Crystal, Space group, Method, Field gradient Vzz (Al) [×10²¹ V/m²], Field gradient's asymmetry (Al), Quadrupole coupling size (Al) [MHz], Highest NQR line (Al) [MHz]
La3AlSe6, "Cmc21, no. 36", r²SCAN+rVV10, 0.69, 0.66, 2.43, 0.680